Computed values

## interstitial oxygen near the interface between amorphous Al₂O₃ and the underlying amorphous InGa₃Zn₂O₈, 2.2 Å into the amorphous InGa3Zn2O8 from interface 1, bonded to 1 Al + 1 In + 1 Zn at charge +2, bonded to 2 Al + 1 Ga + 1 Zn at charge -2, Fermi level at the VBM of amorphous InGa3Zn2O8, against O2 molecules
HISS results
remark: one site in one model; the defect moves or rebonds away from this site; not checked against measurements
E^f (q = +1): -1.19 eV

## adsorbed CHCHCCHCH on Ir(100)
rev-vdW-DF2 results
remark: this method missed its lab check
ΔE_form (ref. CH₄(g) and H₂(g)): 3.00 eV

## O_i close to the Si(001)–HfSiO₄ boundary, 0.7 Å into the Si from interface 2, the lower (001) face of Si against HfSiO4, bonded to 2 Si at charge 0, Fermi level at the VBM of Si, against O2 molecules
r2SCAN results
remark: one site in one model; not checked against measurements
E^f (q = 0): -3.75 eV

## Al(CH3CH(CH2)CH3)(iPr-amd) adsorbed on Al/Cu-terminated η2-CuAl(001) (axes b < c < a), iPr-amd: N,N'-diisopropylacetamidinate
r2SCAN+rVV10//rev-vdW-DF2 results
remark: the same calculation in rev-vdW-DF2 missed its lab check
formation energy ΔEf with respect to solid aluminum and gaseous CH₄, NH₃ and H₂: 7.45 eV